When the (100) facet of fresnoite (Ba2TiSi2O8) (top layer O, then Ba) is calculated with r²SCAN, the E_SS − E_V (filled surface states) is 0.64 eV, the bulk CBM minus lowest unoccupied surface-state energy is 0.16 eV and the direction-averaged surface stress (tensile positive) is 1.8 N/m. When neutral V(Fe) in FeNiPt2 (space group #123) (Fe-rich chemical potentials) is calculated with r²SCAN, the formation energy without structural relaxation is 1.45 eV and the net moment change is -3.8 μ_B. We ran r²SCAN on the (110) facet of hollandite-type AgMn4O8 (top layer O, then Mn) and found that its workfunction is 6.87 eV. When the (11-1) facet of SrP2 (space group #14) (top layer P, then P and Sr) is calculated with r²SCAN, the E_SS − E_V (filled surface states) is 0.13 eV, the bulk CBM minus lowest unoccupied surface-state energy is 0.60 eV and the direction-averaged surface stress (tensile positive) is 0.5 N/m. When the (100) facet of K2VO2F3 (space group #62) (top layer 2 O, then K, F, V and KF, from the bulk band edges) is calculated with r²SCAN, the E_vac − E_VBM is 6.81 eV. When the (0001) surface of Ti4C3O (space group R-3m) (ending in half a plane of O over Ti) is calculated with r²SCAN, the surface energy is 1.58 J/m². When O(S) in alpha-lanthanum sulfide (multiplicity 4, Wyckoff letter c, fractional position 0.01, 0.25, 0.39) is calculated with r²SCAN+rVV10 with HSE06 band edges, the unpaired-spin count for q = +1 is 1 and the unpaired-spin count for q = 0 is 0.00. When the (010) surface of DyAgSe2 (space group P212121) (ending in Se over Se and DyAg) is calculated with r²SCAN (remark: 4f levels left out), the direction-averaged surface stress (tensile positive) is -0.1 N/m.